Simulation summary

Task: estimate the r2SCAN+rVV10 result for the interface between Au(001) and CaMoO$_{4}$(001) (scheelite structure) (remark: this method failed a lab check: a work of adhesion's change between two substrates).
Answer: ideal work of separation 0.48 J/m2, work of adhesion (limited to the metal's work of cohesion) 0.48 J/m2 and contact angle θ 131 deg

Task: estimate the r2SCAN+rVV10 with HSE06 band edges result for P63/mmc Zn(0001) on I41/amd YVO4(100) (remark: this method failed a lab check: a barrier's change between two metals on one substrate).
Answer: n-SBH 0.36 eV and p-SBH 4.09 eV

Task: estimate the DFT-r2SCAN result for crystalline Ru on top of Al$_{2}$O$_{3}$, interfacial oxygen 7 nm⁻² (remark: a learned potential made the glass).
Answer: vacuum work function of the separated metal slab 6.021 eV and unrelaxed interfacial separation energy per unit area 1.126 J/m2

Task: estimate the r2SCAN+rVV10 result for Fm-3m Ag(111) on F-43m AlSb(110).
Answer: shortest interatomic distance across the interface 2.54 Å and interface dipole (ID) -0.07 eV